According to LC-ωPBE-D3(BJ)/SMD//B3LYP-D4, the aqueous oxidation of the Si-Si bond of SiH2(OH)-SiH2SiH3 (a cluster model of silicon) by H2O2 (3 further explicit waters, etchant at 1 mol/L, multistep oxidation) (remark: this method missed its lab check) has a largest free energy barrier at 25 °C measured from the reactants or any preceding minimum of 127.9 kJ/mol and a lg(k/s⁻¹) per bond from Eyring theory at 25 °C and c(etchant) = 1 mol/L of -9.6. According to DFT (LDA), wurtzite Al₀.₆₇Sc₀.₃₃N:Be (18.8% of cation sites) with compensating N vacancies (6.25% of N sites) (stress-free, one quasi-random Al23Sc16Be9N45 cell, single domain) (remark: not checked against measurements) has an elastic stiffness C11 of 248 GPa, an elastic stiffness C12 of 144 GPa, an elastic stiffness C13 of 120 GPa, an elastic stiffness C33 of 154 GPa and an elastic stiffness C44 of 99 GPa.